Computed values

CuGe₂O₈Y₂ in Cm by r²SCAN → mh at 2° to the (100) plane normal 4.7 m0, valence-band hole effective mass at an angle of 2° to c 13 m0, hole effective mass along [010] 33 m0
NiS₆Ti₃ in P3̄1c by r²SCAN → main component Vzz of the EFG tensor at Ni 0.40 ×10²¹ V/m², asymmetry parameter of the electric field gradient at Ni 0.00, Ni quadrupolar coupling magnitude 1.58 MHz, highest ν_NQR(Ni) 0.788 MHz, main component Vzz of the EFG tensor at S 3.90 ×10²¹ V/m², asymmetry parameter of the electric field gradient at S 0.22